Relaxed structures from a DFT study of Ag on Zn's site next to In on Zn's site in ZnO (P63mc)

They can include metastable forms and reference structures, such as a clean host or a free molecule. Learned potentials proposed many of the starting structures, and made any amorphous part.

A periodic cell (AgInO150Zn148), relaxed in DD-r2SCAN (23.1% exact exchange):
300
Lattice="16.1289 0 0 -8.0644 13.968 0 0 0 15.5288" pbc="T T T"
Zn -0.001 1.868 0.021
Zn 6.451 1.868 0.021
Zn 9.678 1.861 -0.001
Zn 12.901 1.861 -0.001
Zn 1.58 4.671 0.047
Zn 4.87 4.671 0.047
Zn -1.615 10.237 0.001
Zn 8.065 10.237 0.001
Zn -6.456 13.018 0.023
Zn -3.223 13.018 0.023
Zn 0.003 13.036 0.002
Zn 3.225 13.035 0
Zn 6.448 13.036 0.002
Zn 3.225 1.817 0.065
O -0.005 1.856 1.992
O 6.455 1.856 1.992
O 9.68 1.861 1.968
O 12.899 1.861 1.968
O -1.627 4.657 1.965
O 1.574 4.676 2.037
O 4.876 4.676 2.037
O 8.077 4.657 1.965
O 11.29 4.659 1.967
O -3.229 7.451 1.96
O -0.009 7.459 1.962
O 3.225 7.456 1.965
O 6.459 7.459 1.962
O 9.68 7.451 1.96
O -4.839 10.24 1.966
O -1.617 10.241 1.97
O 1.611 10.247 1.964
O 4.839 10.247 1.964
O 8.067 10.241 1.97
O -6.457 13.026 1.991
O -3.221 13.026 1.991
O 0.003 13.033 1.971
O 3.225 13.037 1.969
O 6.447 13.033 1.971
O 3.225 1.812 2.054
Zn 3.225 3.723 2.515
Zn 1.599 0.917 2.623
Zn 4.852 0.917 2.623
Zn 8.074 0.926 2.585
Zn 11.29 0.929 2.585
Zn 14.505 0.926 2.585
Zn -0.024 3.723 2.598
Zn 6.474 3.723 2.598
Zn 9.683 3.724 2.582
Zn 12.896 3.724 2.582
Zn -1.617 6.52 2.574
Zn 1.607 6.541 2.589
Zn 4.843 6.541 2.589
Zn 8.067 6.52 2.574
Zn 11.29 6.52 2.58
Zn -3.228 9.308 2.583
Zn 0 9.316 2.579
Zn 3.225 9.318 2.575
Zn 6.451 9.316 2.579
Zn 9.678 9.308 2.583
Zn -4.839 12.097 2.591
Zn -1.604 12.098 2.59
Zn 1.616 12.104 2.585
Zn 4.835 12.104 2.585
Zn 8.054 12.098 2.59
O 3.225 3.721 4.543
O -1.62 6.522 4.545
O 8.071 6.522 4.545
O -0.001 9.319 4.549
O 3.225 9.325 4.544
O 6.451 9.319 4.549
O 1.606 0.924 4.602
O 4.844 0.924 4.602
O 8.076 0.925 4.555
O 11.29 0.929 4.555
O 14.503 0.925 4.555
O -0.019 3.724 4.569
O 6.47 3.724 4.569
O 9.682 3.724 4.552
O 12.897 3.724 4.552
O 1.608 6.538 4.56
O 4.843 6.538 4.56
O 11.29 6.52 4.552
O -3.227 9.311 4.554
O 9.678 9.311 4.554
O -4.839 12.096 4.562
O -1.607 12.101 4.56
O 1.615 12.106 4.555
O 4.835 12.106 4.555
O 8.057 12.101 4.56
Zn 1.609 4.663 5.122
Zn 4.842 4.663 5.122
Zn -0.022 1.863 5.16
Zn 3.225 1.873 5.168
Zn 6.472 1.863 5.16
Zn 9.683 1.865 5.17
Zn 12.896 1.865 5.17
Zn -1.628 4.666 5.168
Zn 8.078 4.666 5.168
Zn 11.29 4.659 5.171
Zn -3.229 7.45 5.172
Zn 9.679 7.45 5.172
Zn -0.013 7.457 5.161
Zn 3.225 7.465 5.155
Zn 6.463 7.457 5.161
Zn -4.839 10.233 5.178
Zn -1.614 10.237 5.17
Zn 1.612 10.244 5.169
Zn 4.838 10.244 5.169
Zn 8.064 10.237 5.17
Zn -6.455 13.016 5.169
Zn -3.224 13.016 5.169
Zn 0.005 13.033 5.173
Zn 3.225 13.036 5.172
Zn 6.445 13.033 5.173
O -0.024 1.862 7.132
O 6.475 1.862 7.132
O 9.683 1.866 7.14
O 12.896 1.866 7.14
O -1.628 4.666 7.136
O 1.597 4.671 7.108
O 4.854 4.671 7.108
O 8.078 4.666 7.136
O 11.29 4.66 7.141
O -3.23 7.451 7.142
O -0.018 7.46 7.127
O 3.225 7.466 7.12
O 6.468 7.46 7.127
O 9.68 7.451 7.142
O -4.839 10.24 7.149
O -1.616 10.239 7.14
O 1.611 10.245 7.138
O 4.839 10.245 7.138
O 8.066 10.239 7.14
O -6.454 13.016 7.143
O -3.224 13.016 7.143
O 0.003 13.035 7.143
O 3.225 13.038 7.143
O 6.448 13.035 7.143
O 3.225 1.867 7.191
Zn 1.575 0.913 7.682
Zn 4.876 0.913 7.682
Zn -0.013 3.732 7.723
Zn 6.463 3.732 7.723
Zn 3.225 3.778 7.666
Zn 1.607 6.543 7.715
Zn 4.844 6.543 7.715
Zn 8.082 0.927 7.758
Zn 11.29 0.931 7.759
Zn 14.497 0.927 7.758
Zn 9.681 3.728 7.76
Zn 12.899 3.728 7.76
Zn -1.617 6.523 7.762
Zn 8.067 6.523 7.762
Zn 11.29 6.519 7.76
Zn -3.225 9.309 7.762
Zn 0.001 9.314 7.757
Zn 3.225 9.318 7.76
Zn 6.45 9.314 7.757
Zn 9.675 9.309 7.762
Zn -4.839 12.096 7.766
Zn -1.601 12.095 7.757
Zn 1.616 12.103 7.76
Zn 4.834 12.103 7.76
Zn 8.052 12.095 7.757
O 1.541 0.898 9.685
O 4.91 0.898 9.685
O 8.089 0.919 9.728
O 11.29 0.927 9.729
O 14.49 0.919 9.728
O -0.013 3.709 9.688
O 6.463 3.709 9.688
O 9.678 3.724 9.729
O 12.901 3.724 9.729
O 3.225 3.818 9.674
O -1.61 6.518 9.731
O 8.06 6.518 9.731
O 11.29 6.521 9.73
O 1.61 6.572 9.676
O 4.84 6.572 9.676
O -3.228 9.315 9.733
O 0.001 9.321 9.724
O 3.225 9.326 9.727
O 6.45 9.321 9.724
O 9.678 9.315 9.733
O -4.839 12.121 9.74
O -1.595 12.096 9.726
O 1.617 12.104 9.729
O 4.833 12.104 9.729
O 8.046 12.096 9.726
In 3.225 1.884 10.318
Zn 1.551 4.732 10.307
Zn 4.899 4.732 10.307
Zn 11.29 4.659 10.348
Zn 3.225 7.461 10.341
Zn 3.225 13.035 10.348
Zn -0.068 1.876 10.353
Zn 6.518 1.876 10.353
Zn 9.691 1.867 10.353
Zn 12.888 1.867 10.353
Zn -1.613 4.656 10.352
Zn 8.063 4.656 10.352
Zn -3.225 7.448 10.351
Zn 9.675 7.448 10.351
Zn -0.001 7.461 10.354
Zn 6.452 7.461 10.354
Zn -4.839 10.241 10.354
Zn -1.609 10.233 10.352
Zn 1.612 10.243 10.35
Zn 4.838 10.243 10.35
Zn 8.059 10.233 10.352
Zn -6.481 12.989 10.367
Zn -3.197 12.989 10.367
Zn 0.012 13.029 10.355
Zn 6.439 13.029 10.355
O 1.378 4.781 12.202
O 5.073 4.781 12.202
O 3.225 1.601 12.307
O -0.005 1.852 12.316
O 6.456 1.852 12.316
O 9.681 1.856 12.322
O 12.898 1.856 12.322
O -1.658 4.652 12.315
O 8.109 4.652 12.315
O 11.29 4.657 12.315
O -3.229 7.451 12.318
O -0.022 7.488 12.316
O 3.225 7.456 12.311
O 6.473 7.488 12.316
O 9.679 7.451 12.318
O -4.839 10.246 12.321
O -1.616 10.244 12.319
O 1.614 10.25 12.32
O 4.836 10.25 12.32
O 8.067 10.244 12.319
O -6.475 13.002 12.323
O -3.204 13.002 12.323
O 0.004 13.036 12.324
O 3.225 13.037 12.318
O 6.446 13.036 12.324
Zn 8.073 0.928 12.948
Zn 11.29 0.925 12.942
Zn 14.506 0.928 12.948
Zn -0.03 3.726 12.946
Zn 6.48 3.726 12.946
Zn 9.694 3.719 12.943
Zn 12.885 3.719 12.943
Zn -1.607 6.513 12.924
Zn 1.598 6.537 12.937
Zn 4.852 6.537 12.937
Zn 8.058 6.513 12.924
Zn 11.29 6.518 12.932
Zn -3.227 9.31 12.935
Zn -0.001 9.327 12.943
Zn 3.225 9.311 12.935
Zn 6.451 9.327 12.943
Zn 9.677 9.31 12.935
Zn -4.839 12.109 12.944
Zn 1.618 12.106 12.941
Zn 4.832 12.106 12.941
Zn 1.562 0.887 12.995
Zn 4.889 0.887 12.995
Zn -1.595 12.09 12.953
Zn 8.045 12.09 12.953
Ag 3.225 3.83 13.089
O 1.604 0.914 14.947
O 4.847 0.914 14.947
O 8.061 0.931 14.916
O 11.29 0.928 14.911
O 14.519 0.931 14.916
O -0.011 3.721 14.919
O 6.461 3.721 14.919
O 9.683 3.719 14.912
O 12.896 3.719 14.912
O -1.616 6.517 14.901
O 1.605 6.52 14.912
O 4.845 6.52 14.912
O 8.066 6.517 14.901
O 11.29 6.517 14.904
O -3.227 9.312 14.906
O -0.001 9.319 14.912
O 3.225 9.309 14.906
O 6.451 9.319 14.912
O 9.677 9.312 14.906
O -4.839 12.106 14.917
O -1.609 12.102 14.92
O 1.613 12.107 14.91
O 4.837 12.107 14.91
O 8.059 12.102 14.92
O 3.225 3.711 15.336
Zn -1.623 4.658 15.522
Zn 8.073 4.658 15.522
Zn 11.29 4.659 15.526
Zn -3.227 7.448 15.517
Zn 3.225 7.439 15.519
Zn 9.677 7.448 15.517
Zn -0.006 7.453 15.519
Zn 6.457 7.453 15.519
Zn -4.839 10.238 15.524
Zn 1.615 10.242 15.523
Zn 4.835 10.242 15.523

A periodic cell (AgInO150Zn148, charge +1, net moment 1 μB), relaxed in r2SCAN:
300
Lattice="16.1778 0 0 -8.0889 14.0103 0 0 0 15.6339" pbc="T T T"
Zn 0.02 1.815 0.011
Zn 9.682 1.811 0.013
Zn 12.958 1.776 0.014
Zn 8.031 4.687 0.001
Zn 0.066 7.453 0.011
Zn 3.26 7.475 0.002
Zn 6.464 7.481 0
Zn 9.666 7.542 0.002
Zn -1.6 10.345 0.014
Zn 8.044 10.292 0.003
Zn -4.96 10.376 0.035
Zn -6.502 13.097 0.007
Zn 0.006 13.086 0.006
Zn 3.222 13.056 -0.001
Zn 6.457 13.053 0.002
Zn -1.509 4.531 0.051
O -0.006 1.86 1.986
O 3.236 1.869 1.973
O 6.479 1.875 1.976
O 9.714 1.88 1.981
O 12.936 1.869 1.982
O -1.616 4.647 2.002
O 1.62 4.666 1.975
O 4.861 4.673 1.974
O 8.104 4.676 1.973
O 11.337 4.679 2.038
O 0.009 7.462 1.98
O 3.242 7.471 1.977
O 6.479 7.473 1.977
O 9.715 7.476 1.976
O -4.869 10.286 1.998
O -1.617 10.288 1.981
O 1.607 10.27 1.972
O 4.844 10.273 1.973
O 8.079 10.275 1.979
O -6.482 13.079 1.983
O -3.237 13.081 1.973
O 0.004 13.086 1.981
O 3.228 13.078 1.975
O 6.46 13.074 1.978
O -3.202 7.487 2.064
Zn 1.624 0.935 2.612
Zn 4.857 0.94 2.6
Zn 8.088 0.937 2.616
Zn 11.32 0.924 2.622
Zn 14.56 0.923 2.618
Zn 0.026 3.721 2.63
Zn 3.244 3.735 2.602
Zn 6.473 3.74 2.608
Zn -1.593 6.523 2.633
Zn 1.633 6.532 2.611
Zn 4.859 6.539 2.607
Zn 8.092 6.546 2.614
Zn 11.337 6.6 2.643
Zn -0.007 9.335 2.608
Zn 3.227 9.339 2.605
Zn 6.459 9.342 2.606
Zn 9.691 9.349 2.622
Zn -3.239 9.372 2.623
Zn 1.613 12.135 2.607
Zn 4.844 12.137 2.607
Zn 8.08 12.144 2.61
Zn -4.857 12.163 2.616
Zn -1.618 12.159 2.612
Zn 9.676 3.723 2.658
Zn 12.975 3.705 2.675
O 1.619 0.937 4.585
O 4.858 0.939 4.577
O 8.096 0.941 4.588
O 11.323 0.936 4.593
O 14.554 0.935 4.59
O 0.002 3.734 4.599
O 3.241 3.737 4.578
O 6.48 3.741 4.582
O 9.714 3.742 4.611
O 12.942 3.735 4.626
O -1.61 6.529 4.605
O 1.622 6.537 4.585
O 4.858 6.539 4.581
O 8.098 6.54 4.588
O 11.331 6.543 4.603
O -3.236 9.349 4.597
O -0.004 9.337 4.583
O 3.231 9.34 4.58
O 6.467 9.341 4.58
O 9.704 9.339 4.594
O -4.854 12.149 4.589
O -1.616 12.147 4.585
O 1.615 12.141 4.581
O 4.848 12.142 4.581
O 8.085 12.144 4.584
Zn 0.001 1.861 5.217
Zn 3.24 1.869 5.208
Zn 6.472 1.872 5.211
Zn 9.708 1.867 5.235
Zn 12.94 1.856 5.239
Zn -1.607 4.667 5.244
Zn 1.628 4.67 5.214
Zn 4.857 4.671 5.209
Zn 8.086 4.676 5.23
Zn 11.327 4.68 5.247
Zn -3.222 7.482 5.228
Zn 0.01 7.474 5.221
Zn 3.24 7.473 5.21
Zn 6.472 7.475 5.209
Zn 9.707 7.477 5.233
Zn -4.857 10.283 5.217
Zn -1.613 10.282 5.218
Zn 1.615 10.273 5.21
Zn 4.848 10.273 5.21
Zn 8.08 10.277 5.21
Zn -6.476 13.079 5.211
Zn -3.234 13.083 5.211
Zn 0.002 13.079 5.213
Zn 3.231 13.071 5.214
Zn 6.465 13.072 5.213
O -0.001 1.864 7.19
O 3.238 1.869 7.183
O 6.472 1.871 7.186
O 9.708 1.874 7.207
O 12.94 1.867 7.21
O -1.618 4.668 7.217
O 1.623 4.67 7.188
O 4.857 4.671 7.184
O 8.093 4.67 7.202
O 11.326 4.676 7.22
O -3.234 7.474 7.205
O 0.003 7.472 7.196
O 3.237 7.473 7.186
O 6.472 7.473 7.184
O 9.714 7.47 7.206
O -4.852 10.277 7.192
O -1.617 10.276 7.194
O 1.615 10.273 7.186
O 4.849 10.273 7.185
O 8.083 10.275 7.184
O -6.475 13.076 7.185
O -3.234 13.08 7.185
O 0.001 13.078 7.188
O 3.232 13.074 7.189
O 6.466 13.074 7.187
Zn 1.622 0.933 7.811
Zn 4.854 0.936 7.813
Zn 8.085 0.934 7.816
Zn 11.322 0.925 7.823
Zn 14.564 0.927 7.818
Zn 0.012 3.73 7.813
Zn 3.241 3.735 7.812
Zn 6.469 3.736 7.816
Zn 9.707 3.739 7.839
Zn 12.941 3.732 7.836
Zn -1.612 6.542 7.826
Zn 1.624 6.537 7.815
Zn 4.855 6.539 7.811
Zn 8.084 6.542 7.815
Zn 11.331 6.544 7.846
Zn -3.235 9.347 7.82
Zn 0.001 9.342 7.817
Zn 3.233 9.34 7.814
Zn 6.466 9.341 7.813
Zn 9.702 9.349 7.806
Zn -1.619 12.147 7.813
Zn 1.615 12.139 7.816
Zn 4.85 12.139 7.815
Zn 8.086 12.143 7.811
Zn -4.853 12.15 7.807
O 1.622 0.933 9.786
O 4.854 0.935 9.789
O 8.085 0.933 9.793
O 11.321 0.925 9.8
O 14.562 0.927 9.794
O 0.013 3.727 9.789
O 3.24 3.735 9.788
O 6.471 3.736 9.793
O 9.71 3.74 9.823
O 12.938 3.729 9.819
O -1.614 6.539 9.808
O 1.621 6.535 9.792
O 4.854 6.538 9.788
O 8.083 6.54 9.79
O 11.333 6.54 9.835
O -3.238 9.345 9.802
O -0.003 9.339 9.795
O 3.23 9.339 9.791
O 6.465 9.34 9.789
O 9.698 9.35 9.781
O -1.621 12.146 9.79
O 1.613 12.137 9.793
O 4.848 12.139 9.792
O 8.086 12.143 9.786
O -4.854 12.152 9.783
Zn 12.943 1.847 10.412
Zn 0.005 1.859 10.412
Zn 3.237 1.867 10.414
Zn 6.467 1.868 10.416
Zn 9.703 1.857 10.412
Zn -1.601 4.66 10.392
Zn 1.627 4.668 10.415
Zn 4.852 4.672 10.414
Zn 8.077 4.678 10.414
Zn 11.328 4.668 10.443
Zn -3.218 7.486 10.427
Zn 0.013 7.474 10.418
Zn 3.239 7.472 10.416
Zn 6.465 7.476 10.418
Zn 9.692 7.488 10.396
Zn -4.866 10.287 10.398
Zn -1.614 10.282 10.413
Zn 1.616 10.272 10.422
Zn 4.847 10.271 10.417
Zn 8.078 10.279 10.414
Zn -6.475 13.077 10.411
Zn -3.239 13.08 10.416
Zn -0.002 13.075 10.414
Zn 3.231 13.065 10.422
Zn 6.468 13.068 10.416
O 12.942 1.837 12.397
O 0 1.853 12.389
O 3.237 1.868 12.391
O 6.47 1.87 12.394
O 9.705 1.854 12.396
O -1.595 4.643 12.373
O 1.626 4.668 12.393
O 4.853 4.674 12.392
O 8.08 4.682 12.398
O -3.202 7.493 12.43
O 0.012 7.469 12.399
O 3.24 7.472 12.393
O 6.468 7.475 12.396
O 9.684 7.499 12.373
O -4.88 10.292 12.374
O -1.614 10.284 12.394
O 1.607 10.267 12.402
O 4.84 10.27 12.395
O 8.069 10.28 12.391
O -6.483 13.077 12.386
O -3.24 13.077 12.394
O 0 13.075 12.392
O 3.226 13.065 12.401
O 6.461 13.065 12.394
O 11.335 4.663 12.456
Zn 11.31 6.585 12.941
Zn 1.624 0.93 13.016
Zn 4.851 0.934 13.021
Zn 8.077 0.926 13.016
Zn 11.318 0.916 13.021
Zn 14.572 0.914 13.017
Zn 0.027 3.714 13.016
Zn 3.242 3.732 13.019
Zn 6.46 3.735 13.016
Zn 9.674 3.717 12.965
Zn 12.984 3.7 12.956
Zn -1.583 6.501 12.994
Zn 1.632 6.532 13.022
Zn 4.854 6.538 13.021
Zn 8.084 6.552 13.024
Zn -0.009 9.336 13.025
Zn 3.227 9.336 13.022
Zn 6.458 9.343 13.02
Zn -3.256 9.396 12.992
Zn 9.689 9.364 13.015
Zn 1.608 12.134 13.023
Zn 4.847 12.134 13.021
Zn 8.085 12.145 13.02
Zn -4.864 12.156 13.023
Zn -1.621 12.154 13.02
O 11.225 6.601 14.911
O 1.633 0.933 14.992
O 4.857 0.942 14.998
O 8.076 0.933 14.995
O 11.315 0.928 15.007
O 14.573 0.909 14.999
O 0.074 3.66 14.991
O 3.254 3.729 14.997
O 6.462 3.732 14.996
O 9.646 3.693 14.983
O 13.016 3.665 14.979
O -1.401 6.314 14.961
O 1.663 6.523 15
O 4.865 6.536 15
O 8.084 6.544 15.006
O -0.032 9.321 15.011
O 3.218 9.337 15.002
O 6.449 9.342 15.001
O 9.669 9.383 14.995
O -3.312 9.66 14.954
O 1.606 12.132 15.004
O 4.839 12.138 15.001
O 8.076 12.148 15
O -4.885 12.212 14.996
O -1.609 12.189 14.997
Ag -2.908 7.677 15.487
Zn 3.241 1.866 15.628
Zn 6.463 1.868 15.632
Zn 1.646 4.658 15.629
Zn 4.851 4.673 15.631
In 11.345 4.699 15.597
Zn 1.601 10.264 15.629
Zn 4.831 10.271 15.63
Zn -3.245 13.088 15.626

A periodic cell (AgInO150Zn148), relaxed in r2SCAN:
300
Lattice="16.1778 0 0 -8.0889 14.0103 0 0 0 15.6339" pbc="T T T"
Zn -0.003 1.873 0.025
Zn 6.472 1.873 0.025
Zn 9.708 1.866 0.002
Zn 12.94 1.866 0.002
Zn 1.581 4.685 0.048
Zn 4.888 4.685 0.048
Zn 11.324 4.673 0.001
Zn -1.62 10.267 0.004
Zn 8.09 10.267 0.004
Zn -6.476 13.054 0.027
Zn -3.232 13.054 0.027
Zn 0.003 13.075 0.005
Zn 3.235 13.074 0.003
Zn 6.467 13.075 0.005
Zn 3.235 1.813 0.068
O -0.005 1.861 2.002
O 6.475 1.861 2.002
O 9.71 1.866 1.979
O 12.938 1.866 1.979
O -1.632 4.67 1.974
O 1.578 4.691 2.046
O 4.892 4.691 2.046
O 8.102 4.67 1.974
O 11.324 4.673 1.977
O -3.239 7.473 1.97
O -0.009 7.481 1.971
O 3.235 7.478 1.974
O 6.479 7.481 1.971
O 9.709 7.473 1.97
O -4.854 10.271 1.976
O -1.622 10.272 1.98
O 1.616 10.277 1.973
O 4.853 10.277 1.973
O 8.092 10.272 1.98
O -6.477 13.064 2.002
O -3.231 13.064 2.002
O 0.003 13.072 1.981
O 3.235 13.076 1.979
O 6.467 13.072 1.981
O 3.235 1.815 2.064
Zn 3.235 3.733 2.532
Zn 1.602 0.918 2.643
Zn 4.867 0.918 2.643
Zn 8.099 0.928 2.606
Zn 11.324 0.931 2.606
Zn 14.549 0.928 2.606
Zn -0.024 3.734 2.619
Zn 6.494 3.734 2.619
Zn 9.712 3.735 2.602
Zn 12.935 3.735 2.602
Zn -1.621 6.539 2.594
Zn 8.091 6.539 2.594
Zn 11.324 6.54 2.601
Zn 1.612 6.56 2.608
Zn 4.858 6.56 2.608
Zn -3.238 9.336 2.604
Zn 0 9.344 2.599
Zn 3.235 9.345 2.595
Zn 6.47 9.344 2.599
Zn 9.708 9.336 2.604
Zn -4.854 12.133 2.612
Zn -1.608 12.133 2.611
Zn 1.621 12.14 2.606
Zn 4.849 12.14 2.606
Zn 8.078 12.133 2.611
O 1.611 0.926 4.629
O 4.859 0.926 4.629
O 8.101 0.927 4.583
O 11.324 0.931 4.583
O 14.546 0.927 4.583
O -0.02 3.735 4.596
O 3.235 3.733 4.566
O 6.489 3.735 4.596
O 9.712 3.735 4.579
O 12.936 3.735 4.579
O -1.626 6.542 4.572
O 8.095 6.542 4.572
O 11.324 6.539 4.579
O 1.612 6.557 4.587
O 4.857 6.557 4.586
O -3.237 9.339 4.582
O -0.001 9.347 4.576
O 6.471 9.347 4.576
O 9.707 9.339 4.582
O 3.235 9.354 4.571
O -4.854 12.132 4.59
O -1.612 12.138 4.588
O 1.62 12.142 4.582
O 4.85 12.142 4.582
O 8.081 12.138 4.588
Zn -0.022 1.868 5.198
Zn 3.235 1.879 5.204
Zn 6.491 1.868 5.198
Zn 9.712 1.871 5.209
Zn 12.936 1.871 5.209
Zn -1.633 4.68 5.206
Zn 1.614 4.676 5.158
Zn 4.855 4.676 5.158
Zn 8.103 4.68 5.206
Zn 11.324 4.674 5.209
Zn -3.239 7.472 5.21
Zn -0.013 7.48 5.198
Zn 3.235 7.488 5.191
Zn 6.483 7.48 5.198
Zn 9.708 7.472 5.21
Zn -4.854 10.264 5.216
Zn -1.619 10.268 5.209
Zn 1.617 10.275 5.207
Zn 4.853 10.275 5.207
Zn 8.088 10.268 5.209
Zn -6.474 13.056 5.208
Zn -3.234 13.056 5.208
Zn 0.005 13.072 5.211
Zn 3.235 13.076 5.21
Zn 6.465 13.072 5.211
O -0.024 1.867 7.177
O 3.235 1.873 7.231
O 6.494 1.867 7.177
O 9.712 1.872 7.186
O 12.935 1.872 7.186
O -1.633 4.681 7.18
O 1.6 4.686 7.151
O 4.87 4.686 7.151
O 8.103 4.681 7.18
O 11.324 4.674 7.186
O -3.24 7.474 7.187
O -0.019 7.483 7.172
O 3.235 7.489 7.164
O 6.489 7.483 7.172
O 9.709 7.474 7.187
O -4.854 10.271 7.194
O -1.621 10.271 7.186
O 1.616 10.276 7.183
O 4.854 10.276 7.183
O 8.091 10.271 7.186
O -6.473 13.055 7.19
O -3.235 13.055 7.19
O 0.003 13.075 7.189
O 3.235 13.077 7.188
O 6.467 13.075 7.188
Zn 1.581 0.917 7.74
Zn 4.888 0.917 7.74
Zn 3.235 3.789 7.716
Zn 8.106 0.93 7.814
Zn 11.324 0.933 7.815
Zn 14.541 0.93 7.814
Zn -0.014 3.743 7.776
Zn 6.484 3.743 7.776
Zn 9.71 3.739 7.816
Zn 12.938 3.739 7.816
Zn -1.622 6.543 7.819
Zn 8.092 6.543 7.819
Zn 11.324 6.539 7.816
Zn 1.611 6.563 7.768
Zn 4.859 6.563 7.768
Zn -3.235 9.337 7.818
Zn 0 9.343 7.813
Zn 3.235 9.347 7.815
Zn 6.469 9.343 7.813
Zn 9.705 9.337 7.818
Zn -4.854 12.133 7.823
Zn -1.607 12.132 7.813
Zn 1.621 12.14 7.816
Zn 4.849 12.14 7.816
Zn 8.076 12.132 7.813
O 1.542 0.9 9.749
O 4.928 0.9 9.749
O -0.015 3.72 9.749
O 6.485 3.72 9.749
O 3.235 3.842 9.73
O 1.615 6.595 9.736
O 4.855 6.595 9.736
O 8.114 0.922 9.79
O 11.324 0.93 9.791
O 14.533 0.922 9.79
O 9.708 3.735 9.791
O 12.94 3.735 9.791
O -1.615 6.538 9.794
O 8.085 6.538 9.794
O 11.324 6.541 9.793
O -3.238 9.343 9.796
O 0 9.349 9.787
O 6.47 9.349 9.787
O 9.708 9.343 9.796
O 3.235 9.355 9.789
O -1.601 12.133 9.789
O 1.622 12.141 9.792
O 4.848 12.141 9.792
O 8.07 12.133 9.789
O -4.854 12.157 9.804
Zn -0.07 1.882 10.427
In 3.235 1.899 10.405
Zn 6.539 1.882 10.427
Zn 9.721 1.873 10.426
Zn 12.927 1.873 10.426
Zn -1.618 4.67 10.426
Zn 1.554 4.748 10.372
Zn 4.916 4.748 10.372
Zn 8.088 4.67 10.426
Zn 11.324 4.674 10.421
Zn -3.235 7.471 10.424
Zn -0.002 7.484 10.428
Zn 3.235 7.484 10.413
Zn 6.472 7.484 10.428
Zn 9.704 7.471 10.424
Zn -4.854 10.272 10.428
Zn -1.615 10.264 10.426
Zn 1.617 10.274 10.423
Zn 4.853 10.274 10.423
Zn 8.084 10.264 10.426
Zn -6.5 13.029 10.441
Zn -3.208 13.029 10.441
Zn 0.012 13.069 10.429
Zn 3.235 13.075 10.421
Zn 6.458 13.069 10.429
O 1.381 4.792 12.275
O 5.089 4.792 12.275
O 3.235 1.629 12.412
O -0.007 1.857 12.397
O 6.477 1.857 12.397
O 9.71 1.861 12.402
O 12.937 1.861 12.402
O -1.663 4.665 12.396
O 8.133 4.665 12.396
O 11.324 4.672 12.395
O -3.238 7.474 12.398
O -0.02 7.509 12.398
O 3.235 7.478 12.39
O 6.49 7.509 12.397
O 9.708 7.474 12.399
O -4.854 10.277 12.402
O -1.622 10.275 12.399
O 1.619 10.28 12.4
O 4.85 10.28 12.4
O 8.091 10.275 12.399
O -6.493 13.045 12.405
O -3.215 13.045 12.405
O 0.004 13.075 12.405
O 3.235 13.076 12.398
O 6.466 13.075 12.405
Zn 8.098 0.93 13.039
Zn 11.324 0.927 13.033
Zn 14.549 0.93 13.039
Zn -0.028 3.735 13.035
Zn 6.498 3.735 13.035
Zn 9.723 3.73 13.033
Zn 12.924 3.73 13.033
Zn -1.611 6.532 13.013
Zn 8.081 6.532 13.013
Zn 11.324 6.538 13.022
Zn 1.607 6.552 13.026
Zn 4.863 6.552 13.026
Zn -3.237 9.338 13.026
Zn 3.235 9.339 13.025
Zn 9.707 9.338 13.026
Zn -0.001 9.355 13.033
Zn 6.471 9.355 13.033
Zn -4.854 12.147 13.034
Zn -1.601 12.128 13.043
Zn 1.623 12.142 13.031
Zn 4.847 12.142 13.031
Zn 8.07 12.128 13.043
Zn 1.566 0.893 13.088
Zn 4.904 0.893 13.088
Ag 3.235 3.881 13.213
O 1.606 0.914 15.047
O 4.863 0.914 15.047
O 8.086 0.933 15.014
O 11.324 0.93 15.009
O 14.562 0.933 15.014
O -0.012 3.731 15.015
O 6.482 3.731 15.015
O 9.713 3.73 15.01
O 12.935 3.73 15.01
O -1.621 6.537 14.997
O 1.609 6.539 15.009
O 4.861 6.539 15.009
O 8.09 6.537 14.997
O 11.324 6.536 15.001
O -3.236 9.34 15.004
O -0.001 9.346 15.01
O 3.235 9.335 15.003
O 6.47 9.346 15.01
O 9.706 9.34 15.004
O -4.854 12.141 15.014
O -1.613 12.137 15.018
O 1.619 12.142 15.008
O 4.851 12.142 15.008
O 8.083 12.137 15.018
O 3.235 3.717 15.456
Zn -1.629 4.672 15.629
Zn 8.098 4.672 15.629
Zn -3.236 7.47 15.625
Zn -0.007 7.475 15.626
Zn 3.235 7.461 15.627
Zn 6.477 7.475 15.626
Zn 9.706 7.47 15.625
Zn -4.854 10.268 15.632
Zn 1.621 10.272 15.63
Zn 4.849 10.272 15.63
